First-principles data

aqueous cleavage of the Si-O bond of Si(CH3)3-OSiH3 (a cluster model of a low-k organosilicate) by H2O2 (keeping its O-O bond), 3 additional explicit water molecules, 1 M etchant, associative mechanism
functional: PBE0-D3(BJ)/SMD//B3LYP-D4
remark: this method missed its lab check
ΔG‡(25 °C, largest rise from reactants or any earlier minimum): 136.7 kJ/mol
log₁₀(k<sub>TST</sub>/s⁻¹) per bond (25 °C, [etchant] = 1 M): -11.2

OH⁻ attack on the germanium model cluster GeH(GeH<sub>3</sub>)<sub>2</sub>-H in water with cleavage of the Ge–H bond, adduct-free direct pathway, 1 M etchant, 4 added explicit waters
functional: ωB97M-V/C-PCM//B3LYP-D4
remark: this method missed its lab check; ωB97M-V's barriers for Ge and SiGe are far above those from measured etch rates
ΔG‡(25 °C, largest rise from reactants or any earlier minimum): 126.6 kJ/mol
log₁₀(k<sub>TST</sub>/s⁻¹) per bond (25 °C, [etchant] = 1 M): -9.4